DFT results

Formula	Space group	Theory	Formation enthalpy [eV per atom]
P2 Rh2 Sr1	I4/mmm	DFT-r2SCAN	-1.05
F4 Fe1 Mg1	Cmmm	r2SCAN+U	-3.18
Bi1 Ca1 Cl1 O2	P21/m	DFT-r2SCAN	-2.24
Li4TaO4	I4/m	DFT-r2SCAN	-2.37